DFT results

amorphous-phase InGaZnO4, In atom (bonded to 5 O; to 6 O without the defect; 2.45 Å from the defect) at an O vacancy (charge +2; the missing O was bonded to 2 In, 1 Ga and 1 Zn; nearest metals In at 2.3 Å, Zn at 2.4 Å, In at 2.5 Å, Ga at 2.8 Å and Zn at 3.3 Å) by HSE06 on r2SCAN geometries (remark: such values missed their lab check, which had only other elements; a learned potential made the glass) => ¹¹⁵In nuclear quadrupole coupling constant (C_Q) 252 MHz